Simulation summary

| crystal | symmetry | theory | bulk modulus B [GPa] |
|---|---|---|---|
| MnAlB | C2/m | DFT (r2SCAN) | 145 |